{"compound": "tetragonal PbSn2MgO4", "space_group": "I4mm, no. 107", "method": "PBE+D3(BJ)", "remark": "doubtful: the cell and its end members may not have kept one structure", "energy of mixing ΔE_mix (reference states: Sn3PbO4 and Mg3PbO4, both in space group I4mm) [meV per atom]": 7.116}